Simulation summary

At the revTPSS level, Ta2Co6B [Fm-3m] shows a net moment of 0.11 μB per atom.
According to r2SCAN meta-GGA, YRu4Sn6 [I-42m, #121] has a net moment of 0.00 μB per atom.
At the r2SCAN meta-GGA level, CaGe2O5 [P-1, #2] shows a net moment of 0.00 μB per atom.
At the r²SCAN+rVV10 level, In2SbSe [P4/mmm] shows a net moment of 0.00 μB per atom.
According to HSE06 hybrid DFT, Th2N3H [P3m1, #156] has a net moment of 0.00 μB per atom.
At the r2SCAN meta-GGA level, Hf2NbIn [Cmcm, #63] shows a net moment of 0.00 μB per atom.
According to HSE06 hybrid DFT, Al5Sb3Te3 [Pmm2, #25] has a net moment of 0.00 μB per atom.
At the r2SCAN meta-GGA level, LaPd5 [P6/mmm, #191] shows a net moment of 0.00 μB per atom.
At the r²SCAN+rVV10 level, La2CuBi4 [P-4m2] shows a net moment of 0.00 μB per atom.
At the r²SCAN+U level, CaV2O4 [P21/c, #14] shows a net moment of 0.00 μB per atom.
According to r2SCAN meta-GGA, Fe5Pt [Cmmm] has a net moment of 2.44 μB per atom.
At the r2SCAN meta-GGA level, CaAl2Ge2 [P-3m1, #164] shows a net moment of 0.00 μB per atom.